DFT results

In experiments on Y (P63/mmc), the band gap is 0 eV (α, a metal, no gap). Calculations on hcp yttrium with HSE03 yield a calculated VBM–CBM gap of 0.0 eV.

Calculations on a neutral O vacancy (next to 1 Cd and 3 Zn) in CdZn5O6 (C222) (24-atom cell, from the pure elements) with r2SCAN+D4 (remark: doubtful: it includes the strain energy of another functional's geometry) yield an energy of formation of 3.7 eV.

With DFT-PBEsol, we obtain for In3 Te8 Y3 Zr1 (#166) a G_VRH of 21.86 GPa, an E_Hill of 52.00 GPa, an elastic modulus C11 of 57.13 GPa, an elastic modulus C12 of 12.07 GPa and an elastic modulus C13 of 15.72 GPa.

With DFT-HSE06, we obtain for a neutral H vacancy (4-fold site) in LuCoH3 (Cmcm) (30-atom cell) a D(E) averaged from about 0.4 eV below to about 0.4 eV above E_F of 0.104 states/eV per atom.

Calculations on La substituting for Zr (site 1 of 3) in HfZr3S7Se (P3m1) (1 in 9) with HSE06+D3(BJ) yield a calculated highest occupied to lowest unoccupied eigenvalue gap of 0.000 eV and a largest local spin magnetic moment μ_spin of 0.183 μB.

Calculations on V substituting for Au in Au (Fm-3m) (1 in 27) with PET-OMat-S (machine-learned potential) yield a ΔE_sub of 0.1 eV.

With DFT-PBEsol, we obtain for the (10-10) surface of Ba2Pt3Zn6 (P-62m) (20.3 Å film) a surface energy γ of 0.8 J m⁻².

With DFT-PBEsol, we obtain for Cu1 Ga1 Zr4 (#124) a compression modulus of 115 GPa.